Relaxed structures from a DFT study of the reaction C2H2(g) → C2H2* (addition to dangling bonds; one C atom bonds to the bare site) at a bare C atom on otherwise H-covered diamond(001)-2×1

They can include metastable forms and reference structures, such as a clean host or a free molecule. Learned potentials proposed many of the starting structures, and made any amorphous part.

A slab (C114H33, net moment 1 μB), relaxed in r2SCAN+rVV10 with the first 48 atoms held:
147
Lattice="10.0618 0 0 0 10.0618 0 0 0 25" pbc="T T F"
H 0 2.59 6
H 2.515 2.59 6
H 5.031 2.59 6
H 7.546 2.59 6
H 0 4.957 6
H 2.515 4.957 6
H 5.031 4.957 6
H 7.546 4.957 6
H 0 7.62 6
H 2.515 7.62 6
H 5.031 7.62 6
H 7.546 7.62 6
H 0 9.988 6
H 2.515 9.988 6
H 5.031 9.988 6
H 7.546 9.988 6
C 0 2.973 7.01
C 2.515 2.973 7.01
C 5.031 2.973 7.01
C 7.546 2.973 7.01
C 0 4.573 7.01
C 2.515 4.573 7.01
C 5.031 4.573 7.01
C 7.546 4.573 7.01
C 0 8.004 7.01
C 2.515 8.004 7.01
C 5.031 8.004 7.01
C 7.546 8.004 7.01
C 0 9.604 7.01
C 2.515 9.604 7.01
C 5.031 9.604 7.01
C 7.546 9.604 7.01
C 1.258 0 7.785
C 3.773 0 7.785
C 6.289 0 7.785
C 8.804 0 7.785
C 1.258 2.515 7.785
C 3.773 2.515 7.785
C 6.289 2.515 7.785
C 8.804 2.515 7.785
C 1.258 5.031 7.785
C 3.773 5.031 7.785
C 6.289 5.031 7.785
C 8.804 5.031 7.785
C 1.258 7.546 7.785
C 3.773 7.546 7.785
C 6.289 7.546 7.785
C 8.804 7.546 7.785
C 1.265 1.258 8.622
C 3.765 1.258 8.622
C 6.297 1.258 8.622
C 8.797 1.258 8.622
C 1.265 6.289 8.622
C 3.765 6.289 8.622
C 6.297 6.289 8.622
C 8.797 6.289 8.622
C 1.267 3.773 8.782
C 3.763 3.773 8.783
C 6.299 3.773 8.782
C 8.795 3.773 8.782
C 1.267 8.804 8.783
C 3.763 8.804 8.783
C 6.298 8.804 8.783
C 8.795 8.804 8.783
C 0 1.258 9.498
C 5.03 1.256 9.497
C 0 6.289 9.498
C 5.03 6.291 9.497
C 2.515 1.257 9.598
C 7.547 1.257 9.598
C 0 3.773 9.586
C 5.032 3.773 9.585
C 2.515 6.289 9.598
C 7.547 6.289 9.598
C 0 8.804 9.587
C 5.031 8.804 9.586
C 2.515 3.773 9.687
C 7.547 3.773 9.687
C 2.515 8.804 9.687
C 7.547 8.804 9.687
C 0 0.015 10.393
C 5.031 0.014 10.393
C -0.001 2.5 10.393
C 5.036 2.498 10.389
C -0.001 5.046 10.393
C 5.036 5.048 10.389
C 0 7.532 10.393
C 5.031 7.532 10.393
C 2.515 0.013 10.573
C 7.547 0.012 10.573
C 2.512 2.502 10.572
C 7.548 2.502 10.573
C 2.512 5.044 10.572
C 7.548 5.044 10.573
C 2.515 7.534 10.573
C 7.547 7.534 10.573
C 1.168 0.015 11.384
C 3.862 0.015 11.383
C 6.2 0.014 11.383
C 8.894 0.014 11.383
C 1.167 2.501 11.382
C 3.851 2.501 11.389
C 6.202 2.498 11.383
C 8.894 2.501 11.383
C 1.167 5.045 11.383
C 3.851 5.046 11.389
C 6.202 5.049 11.383
C 8.894 5.045 11.383
C 1.168 7.532 11.384
C 3.862 7.532 11.383
C 6.2 7.533 11.383
C 8.894 7.532 11.383
C 4.247 3.773 12.097
C 0.812 1.258 12.208
C 4.221 1.256 12.212
C 5.843 1.257 12.208
C 9.25 1.258 12.208
C 0.814 3.773 12.18
C 5.836 3.773 12.178
C 9.249 3.773 12.18
C 0.812 6.288 12.208
C 4.221 6.291 12.213
C 5.843 6.29 12.208
C 9.251 6.289 12.208
C 0.813 8.804 12.181
C 4.218 8.804 12.181
C 5.844 8.804 12.18
C 9.249 8.804 12.18
H 1.247 1.261 13.213
H 3.789 1.252 13.217
H 6.279 1.257 13.212
H 8.816 1.258 13.213
H 1.236 3.773 13.189
H 6.241 3.773 13.196
H 8.826 3.773 13.19
H 1.247 6.285 13.213
H 3.789 6.295 13.217
H 6.279 6.289 13.212
H 8.816 6.288 13.213
H 1.237 8.804 13.189
H 3.794 8.804 13.189
H 6.268 8.804 13.189
H 8.825 8.804 13.189
H 3.548 3.782 14.252
C 3.191 3.783 15.266
C 2.786 3.783 16.395
H 2.432 3.783 17.397
